First-principles data

substitutional Sb on the Si sublattice at the (211) twin boundary in C11b WSi2 (substituting for Si 2.5 Å from the boundary plane, one solute atom per 0.85 nm²) was studied in r2SCAN (remark: not checked against measurements), where its segregation energy from a substitutional site in bulk WSi2 (negative if bound) equals -0.40 eV.

Within PBEsol, substitutional Cu on W sites at the WSi2(110)/TiN(111) interface (tetragonal WSi2, N-terminated TiN) (one solute atom per 0.71 nm², matched at 4:9 surface cells, rotated by 0.2°, TiN strained by 1.2% and 0.4%) (remark: not checked against measurements; an idealized interface, with no sites tried inside the TiN; the solute relaxes over 1 Å off that site) is found to have a segregation energy from a substitutional site in bulk WSi2 (negative if bound) (most stable site) of -2.10 eV.